Simulation summary

[GGA-PBEsol] Ba26NO26Tm [Fm-3m]: modulus of rigidity = 36 GPa, modulus of elasticity = 94 GPa
[r²SCAN] Ta2NbW2Re4 [I4/mmm]: modulus of rigidity = 146 GPa, modulus of elasticity = 377 GPa
[r²SCAN] O8TeWZr [P1]: modulus of rigidity = 79 GPa, modulus of elasticity = 189 GPa
[r2SCAN+rVV10] Ag2Al2Se3Te [C2]: modulus of rigidity = 16 GPa, modulus of elasticity = 44 GPa
[r²SCAN] Co3Ga4Ge2Ni2 [Immm]: modulus of rigidity = 64 GPa, modulus of elasticity = 169 GPa
[r2SCAN+rVV10] CsHfSb7Sn7V12 [P-6m2]: modulus of rigidity = 44 GPa, modulus of elasticity = 105 GPa
[r²SCAN] AlAu4O2 [R-3m]: modulus of rigidity = 41 GPa, modulus of elasticity = 114 GPa
[r2SCAN+U] CdCuMg14O16 [Pmmm]: modulus of rigidity = 116 GPa, modulus of elasticity = 282 GPa
[r²SCAN] FeSe16VW6 [Amm2]: modulus of rigidity = 23 GPa, modulus of elasticity = 57 GPa
[r2SCAN+rVV10] FeInO6Te [P321]: modulus of rigidity = 75 GPa, modulus of elasticity = 198 GPa
[r²SCAN] Cu4Ni8Sc5Sn12Zr7 [Cm]: modulus of rigidity = 67 GPa, modulus of elasticity = 168 GPa
[r²SCAN] GePt7 [Fm-3m]: modulus of rigidity = 46 GPa, modulus of elasticity = 130 GPa
[r²SCAN] Ca5Ge2Po2 [Cmce]: modulus of rigidity = 29 GPa, modulus of elasticity = 70 GPa
[r²SCAN] Ni [Fm-3m]: modulus of rigidity = 108 GPa, modulus of elasticity = 279 GPa; vs measured: shear modulus = 76 GPa (typical value), Young's modulus = 210 GPa (fcc)
[r²SCAN] LiSrCaMg2AlN4 [C2/m]: modulus of rigidity = 85 GPa, modulus of elasticity = 202 GPa
[r²SCAN] BiGdO3 [R-3]: modulus of rigidity = 36 GPa, modulus of elasticity = 94 GPa
[r²SCAN] YTa7O19 [P-6c2]: modulus of rigidity = 57 GPa, modulus of elasticity = 156 GPa
[r2SCAN+U] CrFeMnO4 [Imma]: modulus of rigidity = 64 GPa, modulus of elasticity = 171 GPa
[r2SCAN+rVV10] PdRuSbTe3 [P21]: modulus of rigidity = 53 GPa, modulus of elasticity = 136 GPa
[r2SCAN+rVV10] InS2Y [P6_3/mmc]: modulus of rigidity = 26 GPa, modulus of elasticity = 66 GPa
[r²SCAN] Hf3Hg2C2 [R-3m]: modulus of rigidity = 71 GPa, modulus of elasticity = 183 GPa
[r2SCAN+rVV10] FrS3Sb [P2_1]: modulus of rigidity = 9 GPa, modulus of elasticity = 23 GPa
[r²SCAN] B24Li5Ti10 [P6/mmm]: modulus of rigidity = 68 GPa, modulus of elasticity = 161 GPa
[r²SCAN] BaCaCl2H4Sr [P4/nmm]: modulus of rigidity = 25 GPa, modulus of elasticity = 62 GPa